Calculated properties

According to SevenNet-0 (machine-learned potential), monoclinic Ba3Mg3CdAu4 in Cm has a cell volume per atom of 28.1 Å³ per atom.
At the PBEsol level, trigonal HfTiNbN3 in P3m1 shows a DOS near EF (about ±0.2 eV) of 0.379 states/eV per atom, a GH of 173.8 GPa, an aggregate Young's modulus Y (VRH) of 436.4 GPa, an elastic stiffness constant C11 of 509.3 GPa, an elastic stiffness constant C12 of 157.1 GPa and an elastic stiffness constant C13 of 218.5 GPa.
According to PBEsol, a (110)-oriented film of Pt3Pd2 (approximately 8 Å thick, {100} in cubic notation, with nickel replacing the outermost palladium) has a mean nearest-neighbour distance of 2.614 Å, a z_max − z_min of the atomic positions of 5.652 Å and a substituent–host nearest-neighbor distance in the film of 2.584 Å.
According to MGGAC, tetragonal yttrium tantalate (YTaO4) in I41md has a calculated energy gap of 4.04 eV. In experiments on YTaO4 (phase not stated), the optical gap is 5.0 eV (luminescence excitation spectrum).